| Compound | Symmetry | Theory | Hole mass (harmonic mean over directions) [m_e] | Shear modulus (Hill average) [GPa] | Young's modulus (Hill average) [GPa] | Poisson's ratio (Hill average) | Longitudinal speed of sound in a polycrystal [km/s] |
|---|---|---|---|---|---|---|---|
| Ag2InAlSeS3 | P1 | PBEsol | 0.413 | 17.64 | 48.51 | 0.375 | 4.280 |